Simulation summary

* product complex of the gas-phase abstraction Ir(MeCp)(chd) + O → Ir(cyclo[CH2CHCHCHCHCH])(MeCp) + OH, triplet; chd: 1,3-cyclohexadiene: ωB97X-D3(BJ) d(C–H) for the bond broken by the reaction 2.68 Å, carbon-hydrogen bond order from Mayer analysis for the bond that the reaction breaks 0.00, O–H distance (bond formed in the reaction) 0.97 Å, Mayer bond order (MBO) of the O–H bond created during the reaction 0.95